DFT results

formula, symmetry, theory, result
Zr2Au, I4/mmm, r²SCAN, shear elastic modulus 47.3 GPa; elastic modulus 126 GPa; Poisson's ratio ν 0.34; calculated density 9.93 g/cm³; bulk modulus under hydrostatic loading 128 GPa; elastic anisotropy index Aᵁ 0.86
AgZnGa, C2/m, r²SCAN, "abs. cross section per particle volume (small sphere in water, 400–700 nm) 12 μm²/μm³; abs. cross section per particle volume (small sphere in water, 700–1350 nm) 2.4 μm²/μm³"
Fe2NbV3(PO4)6, P1, r²SCAN+U, "3d orbital population per Fe atom (occupied states) 6.1; iron 3d band centre (filled states only, valence band top at zero) -4.07 eV; 4d orbital population per Nb atom (occupied states) 2.5; niobium 4d band centre (filled states only, valence band top at zero) -6.68 eV; 3d orbital population per V atom (occupied states) 3.0; vanadium 3d band centre (filled states only, valence band top at zero) -2.37 eV"
HfMnSb2, P-3m1, r²SCAN, Mn quadrupolar coupling constant CQ (absolute value) 24.1 MHz; max. NQR freq. (Mn) 7.24 MHz; electric field gradient Vzz at Sb 2.71 ×10²¹ V/m²; Sb quadrupolar asymmetry parameter ηQ 0.00; Sb quadrupolar coupling constant CQ (absolute value) 35.6 MHz; max. NQR freq. (Sb) 10.7 MHz
ScCoB2, Pnma, r²SCAN, Co quadrupolar coupling constant CQ (absolute value) 46.6 MHz; max. NQR freq. (Co) 9.78 MHz; electric field gradient Vzz at B -0.62 ×10²¹ V/m²; B quadrupolar asymmetry parameter ηQ 0.45; B quadrupolar coupling constant CQ (absolute value) 0.610 MHz; max. NQR freq. (B) 0.315 MHz
C13H14O4, P-1, r²SCAN+rVV10, C11 15.6 GPa; C12 11.4 GPa; C13 12.0 GPa; C22 28.7 GPa; C23 13.6 GPa; C33 21.7 GPa
(Br5)(AsF6), C2/c, r²SCAN+rVV10, shortest As–F distance 1.73 angstrom; shortest Br–Br bond length 2.29 angstrom
Rb3RuCl7, P4/mbm, r²SCAN+rVV10, cell volume per atom 29 Å3/atom
CrNi2Cu, P4/mmm, r²SCAN, electric field gradient Vzz at Cr -0.87 ×10²¹ V/m²; Cr quadrupolar asymmetry parameter ηQ 0.00; Cr quadrupolar coupling constant CQ (absolute value) 3.15 MHz; max. NQR freq. (Cr) 1.58 MHz; electric field gradient Vzz at Ni 1.04 ×10²¹ V/m²; Ni quadrupolar asymmetry parameter ηQ 0.00
Sc6MgHf, P4/mmm, r²SCAN, spin contribution to the total magnetic moment with SOC 1.38 μB per formula unit
K2Cu2HfS4, C2/m, r²SCAN, hole effective mass along b 0.38 m₀; a-axis hole effective mass 1.4 m₀
TiIrSn, Cm, r²SCAN, average net Bader charge per Ti atom 1.49 e; average net Bader charge per Ir atom -1.79 e; average net Bader charge per Sn atom 0.30 e